Calculated properties

AlBa3GeLaO8 (P2_1) by r2SCAN => lattice thermal conductivity in r2SCAN at 300 K in the best direction 1.14 W/(m K)
ZnBeSi2N4 (I-4) by r2SCAN => lattice thermal conductivity in r2SCAN at 300 K in the best direction 61.21 W/(m K)
B4CaLa2O12Th (P-1), temperature: 300 by r2SCAN => lattice thermal conductivity in r2SCAN at 300 K in the best direction 1.87 W/(m K), mean lattice thermal conductivity with one isotope of each element at 300 K by the Boltzmann equation in r2SCAN 1.96 W/(m K), share of the heat-carrying phonons' scattering that is by four-phonon collisions at 300 K by the Boltzmann equation in r2SCAN 14.4 %, free path beyond which half of the heat is carried at 300 K by the Boltzmann equation in r2SCAN 17.8 nm, lattice thermal conductivity along a at 300 K by the Boltzmann equation in r2SCAN 1.78 W/(m K), lattice thermal conductivity along b at 300 K by the Boltzmann equation in r2SCAN 1.75 W/(m K)
LaLu(BO3)2 (P-1), temperature: 300 by r2SCAN => lattice thermal conductivity in r2SCAN at 300 K in the best direction 1.22 W/(m K), mean lattice thermal conductivity with one isotope of each element at 300 K by the Boltzmann equation in r2SCAN 1.09 W/(m K), share of the heat-carrying phonons' scattering that is by four-phonon collisions at 300 K by the Boltzmann equation in r2SCAN 22.0 %, free path beyond which half of the heat is carried at 300 K by the Boltzmann equation in r2SCAN 3.8 nm, lattice thermal conductivity along a at 300 K by the Boltzmann equation in r2SCAN 1.14 W/(m K), lattice thermal conductivity along b at 300 K by the Boltzmann equation in r2SCAN 0.95 W/(m K)